Calculated properties

Compound	Space group	Case	Functional	Remark	Result
AlN (10-10) slab with every top Al bonded to one OH and every top N to one H	-	etch step *NH + HF(g) → F (on 1 Al) + *NH-H (HF splitting its H-F bond), surface unit cell of 0.93 nm²	r²SCAN+rVV10	the surface is metastable, as it has a lower form	zero-point vibrational energy correction to the barrier from the adsorbed state -0.08 eV; change in zero-point energy from the separated reactants to the transition state 0.01 eV; ZPE correction to the adsorption energy before reaction 0.09 eV; ΔZPE of reaction (separated reactants → product) 0.11 eV
bare wurtzite ZnO(10-10)	-	ordered monolayer of the carboxylic acid C3H6O2 (R-COOH → RCOO* + H*, R = ethyl, H* on a surface anion), 4.47 molecules per nm², 3 per cell	rev-vdW-DF2	not checked against measurements	energy change per molecule on reaction of the gas with the uncoated surface (negative if energy is released) -2.08 eV; areal reaction energy ΔE/A (uncoated surface and gas as reference, ΔE < 0 favorable) -9.3 eV/nm²
excess Ti atom in non-crystalline W64B20N16	-	atom relaxed after insertion at the largest voids, unweighted mean over sites	r2SCAN	this method missed its lab check; a learned potential made the glass; the glass settled further at some sites; some hops don't start from their lowest state; single hops understate the barrier to diffusion	lowest barrier for a single hop 2.22 eV; saddle-point solution energy of the lowest-barrier hop vs. bulk Ti 1.23 eV
zinc-blende indium(III) arsenide	-	vanadium replacing In, charge q = 0, 2S = 2, n_def = 1×10²⁰ cm⁻³	PBEsol (partly with r²SCAN force constants) + T-matrix and Boltzmann transport	the same calculation in r2SCAN missed its lab check; leaves out scattering by the defect's spin or reorientation; the host's gap nearly or wholly closes in this functional	average phonon-defect scattering rate at 0.5 THz 0.10 ns⁻¹; average phonon-defect scattering rate at 1 THz 3.7 ns⁻¹; average phonon-defect scattering rate at 1.5 THz 36 ns⁻¹; average phonon-defect scattering rate at 2 THz 54 ns⁻¹
bare Si(111), with adatoms and rest atoms (2×2)	-	surface Si atom (bonded to 4 Si, and to N of the adsorbate; 0.1 Å above the adsorbate-free surface's top heavy atom) beside intact adsorbed SiMe3(NMe2), coverage 0.65 per nm²	PBEsol ΔSCF on r²SCAN+rVV10 geometries	its lab check passed, but had no case like this; the real surface's full reconstruction is left out	Si 2p3/2 binding energy (referenced to the vacuum level of the adsorbate-free surface, calibrated to one measured line) 105.16 eV; Si 2p3/2 core-level shift with respect to the substrate line 0.93 eV
Si0.5Ge0.5(001)-(2×1) at the Si in-plane lattice parameter (ε = −2.0%), otherwise clean	-	reaction CH2* → CH* + H* (decomposition of an adsorbed fragment; the group's H moves to a surface Ge atom that is bonded to its site) bridging neighbouring atoms of two dimers in one row (Si and Si), surface cell area 2.36 nm²	rev-vdW-DF2//r²SCAN+rVV10	not checked against measurements; a state with two lone dangling bonds may have a lower, spin-polarized form; may include a dimer's change of tilt; one random arrangement of the alloy; other bonds change too; the path was followed in a higher electronic state	energy of reaction 0.95 eV
a-InZnO (In:Zn = 1:1)	-	Zn atom (neighbours O at 1.95, 1.96, 1.97 and 2.05 Å; nearest metal Zn at 3.03 Å), no defects, quench #7	HSE06 ΔSCF on r²SCAN geometries	not checked against measurements; a learned potential made the glass	zinc 2p core-level binding energy minus its mean value in the film without defects -0.02 eV
hexagonal gallium(III) nitride	-	Si-Fe pair (Si_Ga–Fe_Ga), charge +1, spin 5/2, about C1 symmetry, nucleus: Ga with 4 N at 1.94 to 1.96 Å, 3.2 Å from the atom with the most spin	DD-PBE0 on HSE06 geometries	-	spin density integrated over the atom's Voronoi cell 0.010 electrons
cubic yttrium(III) oxide	Ia-3	Si-N pair (Si_Y–N_O), charge +3, spin 1/2, on the Y site with 6 O at a mean 2.28 Å, about C1 symmetry, nucleus: N with 1 O at 1.38 Å, 1 Si at 1.81 Å and 1 Y at 2.48 Å, part of the defect and with the most spin	PBEsol on HSE06 geometries	-	isotropic part of the nitrogen-14 hyperfine tensor 21.0 MHz; dipolar hyperfine coupling T of ¹⁴N (A∥ = A_iso + 2T) 34.5 MHz; quadrupolar coupling constant CQ for nitrogen-14 -4.99 MHz; spin density integrated over the atom's Voronoi cell 0.671 electrons
Mo3Al	Pm-3n	Zn on Mo's site	PBEsol on r²SCAN geometries	not checked against measurements	heat of solution of zinc (references: bulk Zn and bulk Mo) 1.65 eV
the aqueous cleavage of the Si-Ge bond of Si(GeH3)(OH)2-GeH3 (a cluster model of SiGe) by F⁻	-	no further explicit waters, etchant at 1 mol/L, associative path	r²SCAN-D4/SMD//B3LYP-D4	this method missed its lab check; with so few waters the barrier may be far off; ωB97M-V's barriers for Ge and SiGe are far above those from measured etch rates	Gibbs free energy barrier at 25 °C (largest rise from the reactants or any preceding minimum) 23.9 kJ mol⁻¹; log10 of the pseudo-first-order Eyring rate constant per bond in s⁻¹ at 25 °C and 1 mol/L etchant 8.6
Bi_5 on bare Ge(100)-p(2×2) with tilted (buckled) dimers	-	adsorption only, no surface reaction	rev-vdW-DF2	the same calculation in r2SCAN+rVV10 missed its lab check	energy difference between heaped or upright and flat-lying structures (former minus latter) 0.30 eV
amorphous indium gallium zinc oxide with an atomic ratio of In:Ga:Zn = 3:2:1	-	In atom (bonded to 6 O; 2.85 Å from the defect) at an O vacancy (charge +2; the missing O was bonded to 1 In and 2 Ga; nearest metals In at 2.3 Å, Ga at 2.3 Å, Ga at 2.4 Å, In at 2.9 Å and In at 3.4 Å)	LAK on r²SCAN geometries	such values missed their lab check, which had only other elements; a learned potential made the glass; includes a lasting rearrangement of the glass	C_Q (e²qQ/h) of ¹¹⁵In -210 MHz
4H-silicon carbide	-	Pd replacing Si, 4H structure at 300 K, h site of the Si sublattice, defect charge +2, 1 × 10^20 defects per cm³, scattering by free carriers omitted, single-mode RTA	r²SCAN + T-matrix and Boltzmann transport	this method missed its lab check on dopants that give free carriers; the defect's scattering is probably a little low	50% accumulation frequency of the lattice thermal conductivity 2.6 THz; phonon mean-free-path threshold below which 50% of heat conduction occurs 1100 nm
monoclinic hafnium dioxide	-	interstitial C atom, μi = μi(pure element) for every species	HSE06	a lower state may be missing; not checked against measurements	formation energy at the VBM for charge state -2 13.44 eV
a-GaZnO (Ga:Zn = 2:1)	-	Ga atom (bonded to 4 O; 3.43 Å from the defect) at interstitial H (charge -1; as H on metal; nearest metals Ga at 1.6 Å, Ga at 2.7 Å, Zn at 2.8 Å, Zn at 3.0 Å and Ga at 3.0 Å)	LAK on r²SCAN geometries	such values missed their lab check; a learned potential made the glass; usually not the lowest form at this charge; includes a lasting rearrangement of the glass	⁷¹Ga NMR quadrupolar coupling parameter C_Q -14.9 MHz
a-InGaZnO4 (low density, 5.53 g/cc)	-	In atom (neighbours O at 2.08, 2.09, 2.17, 2.18 and 2.23 Å; nearest metal Ga at 2.96 Å; 4.73 Å from the defect) at an O vacancy with one H 3.2 Å away (charge 0; as H on metal; the missing O was bonded to 3 In and 1 Ga; the metals nearest to the vacant site are In at 1.9 Å, Zn at 2.1 Å, In at 2.3 Å, Ga at 3.0 Å and Ga at 3.5 Å)	LAK on r²SCAN geometries	not checked against measurements; a learned potential made the glass; the isotropic part lacks core polarization; this form is never the stable one in HSE06	¹¹⁵In Fermi contact hyperfine coupling 111 MHz; principal hyperfine parameter Aii of ¹¹⁵In (smallest in magnitude) 108 MHz; A_mid(¹¹⁵In) (hyperfine principal value of intermediate magnitude) 109 MHz; principal value of A(¹¹⁵In) with the largest magnitude 115 MHz
O at an interstitial site of the asymmetric 104° (2 -3 5)/(-1 0 -1) grain boundary in NiSi with the MnP structure	-	site 2 of 156, sorted from most to least stable with an ML potential, 0.79 solute atoms nm⁻²	r2SCAN	not checked against measurements; may depend on the cell's size	segregation energy E_seg referenced to the lowest-energy site in bulk NiSi (negative = favorable) -2.68 eV
short-circuited Ru(0001)/Hf0.5Zr0.5O2(001)/Ru(0001) capacitor with a polar Pca2_1 film	-	8 cation planes thick, ordered alloy, hcp Ru strained to fit the film, abrupt single-domain model, polarization counted from cubic fluorite, polarized from bottom to top, with one O moved from the film's outermost layer into the electrode at the top interface, one per 79 Å², neutral cell, planes counted from the interface that the polarization points away from	r²SCAN+rVV10	not checked against measurements; the electrode is strained by up to 5.9%	plane-resolved DOS at E = EF in cation plane no. 7 0.0067 per eV per cation; plane-resolved DOS at E = EF in cation plane no. 8 0.14 per eV per cation
Q³ α-cristobalite SiO2(101) surface (4.9 SiOH nm⁻²)	-	band of the bend of OH bonded to Si (mixed with the motion of the slab's own bonds; the lower in wavenumber of 2 such; one mode per cell) at the reacting site after the step O-HfCl3* + MeNH2 → O-HfCl2(NHMe)* + HCl (earlier: HfCl4 binds at O-H and loses Cl as HCl), 1.6 nm² supercell	r²SCAN+rVV10	such values missed their lab check in r2SCAN+rVV10; the product may have lower forms; less sure, as it couples to atoms that were held	harmonic frequency 866 cm-1
C (carbon)	Fd-3m	As-vacancy complex (Vac_C–As_C), total spin moment of 1 μB in the 0 charge state and 0 μB in the -1 charge state	DD-r²SCAN	such values missed their lab check	vertical luminescence energy for conduction-band electron capture, initial defect charge 0 4.04 eV; vertical optical ionization energy, electron to the conduction band, initial charge state -1 4.22 eV; vertical luminescence energy for valence-band hole capture, initial defect charge -1 1.37 eV; E_abs for hole photoemission to the valence band from q = 0 (vertical) 1.55 eV
a-InGaO (In:Ga = 1:5)	-	H atom (neighbours Ga at 1.55 Å (which has 3 O); nearest O at 2.79 and 2.81 Å) at an O vacancy holding one H (charge +1; as H on metal; the missing O was bonded to 3 Ga; nearest metals Ga at 1.9 Å, Ga at 2.1 Å, Ga at 2.4 Å, Ga at 3.4 Å and Ga at 3.6 Å)	LAK on r²SCAN geometries	such values missed their lab check, which had only other elements; a learned potential made the glass; includes a lasting rearrangement of the glass	²H quadrupole coupling C_Q (eQV_zz/h) 0.087 MHz; η (EFG) 0.04
Mo (molybdenum)	Im-3m	decohesion at a (100) layer of tin atoms substituting for molybdenum, Sn coverage 2.52 atoms nm⁻² or 1 per 4 primitive 1×1 cells, no net cell charge, cleavage through a 1.58 Å interlayer gap	r2SCAN	r2SCAN probably overstates the clean faces' magnetism	largest site magnetic moment with the two halves pulled rigidly apart by 2.2 Å 0.50 μ_B; largest local moment μ_max in the unrelaxed, widely separated halves 0.52 μ_B
thermal ALD cycle WF6/purge/HI/purge/H2/purge for W growth on W(110)	-	doses: 10 Pa for 2 s then 100 Pa for 10 s then 100 Pa for 10 s, with 5 s purges	a mean-field microkinetic model on optB88-vdW//rev-vdW-DF2 (worse than guessing on published processes)	this model missed its lab check	onset temperature of the ALD window in a scan from 50 to 400 °C 225 °C; upper temperature limit of the ALD window (scanned from 50 to 400 °C) 400 °C
intermediate of the gas-phase ligand exchange Ru(acac)2(CO)2 + Al(CH3)2Cl → Ru(acac)Cl(CO)2 + Al(acac)(CH3)2	-	singlet, with both the old and the new bonds; acac: acetylacetonate	ωB97X-D3(BJ)	-	r_Al–O (bond formed during the reaction) 1.82 Å; Mayer bond order for the aluminum–oxygen bond established in the course of the reaction 0.73
gaseous Cr(C2H4)(CO)5	-	name: pentacarbonyl(ethylene)chromium	binary-encounter-Bethe (BEB) theory on Hartree-Fock orbitals with an ωB97M-V threshold	not checked against measurements; its ionization threshold is unsure	maximum total electron ionization cross section σ_max 20.9 Å²; electron energy at the ionization cross section maximum 94 eV
a Ti vacancy in a stack of monoclinic HfO2(010) between TiN(001) electrodes with 7.5 more O per nm²	-	4.4 Å inside the electrode from interface 1, at a site bonded to 6 N, 9.4×10¹³ per cm²	HSE06	one site in one model; far spins add noise; a hybrid's energy for a metal is a doubtful reference; not checked against measurements	E_f(EF = EF,electrode) relative to hcp Ti 3.56 eV
β-gallia	-	Li replacing Ga, charge +1, spin 3/2, on the Ga site with 4 O at a mean 1.84 Å, about Cs symmetry, nucleus: Li with 4 O at 1.81 to 1.93 Å, part of the defect, 1.93 Å from the atom with the most spin	r²SCAN on HSE06 geometries	the ground state is unsure	isotropic HFCC of ⁷Li -3.22 MHz; ⁷Li dipolar hyperfine coupling T (A∥ = a_iso + 2T) -0.61 MHz; nuclear quadrupole coupling constant of lithium-7 0.17 MHz; spin density integrated over the atom's Voronoi cell -0.011 electrons
amorphous indium gallium zinc oxide with an atomic ratio of In:Ga:Zn = 2:3:1	-	O atom (bonded to 2 In and 1 Zn; 3.23 Å from the defect) at an O vacancy holding one H (charge +1; as H on metal; the missing O was bonded to 2 Ga and 1 Zn; nearest metals Ga at 1.7 Å, Ga at 1.7 Å, Zn at 2.6 Å, Ga at 3.5 Å and Zn at 3.5 Å)	LAK on r²SCAN geometries	such values missed their lab check; a learned potential made the glass; includes a lasting rearrangement of the glass	¹⁷O QCC (C_Q) 4.86 MHz
substitutional H at a site 3.8 Å below the Ir(100) surface	-	H in a side position in the vacancy, including vacancy formation	rev-vdW-DF2	the real surface reconstructs, unlike this one	height h of H above the top atoms of the bare surface -4.49 Å; off-centre displacement of the hydrogen atom 1.24 Å; shortest H–Ir distance 1.86 Å; Bader charge on H -0.04 e; maximum host-atom displacement Δr_max 0.06 Å
acetylacetone (enol) adsorbed on bare anatase TiO2(001)	-	coverage 0.78 per nm², reacted: split into C5H7O2 (on O and Ti) and H (on O), 1 O-H bond opened	ωB97M-V//r²SCAN+rVV10	the real surface's reconstruction is left out; the surface is metastable, as it has a lower form; other products may be lower	reactive adsorption energy E_ads vs. gas-phase adsorbate (more negative = stronger binding) -3.20 eV
N vacancy close to the Si3N4/GaN interface for the two polar orientations of GaN	-	3.7 Å into amorphous Si3N4 from interface 2 (N face, (000-1), of GaN), site bonded to 3 Si	r2SCAN	one site in one model; the glass itself may hold the carrier; includes a wider rearrangement of the stack; the carrier is trapped on other atoms nearby; not converged with the cell's size; the same calculation in HSE06 missed its lab check	ε(+1/0) − E_VBM, GaN 0.84 eV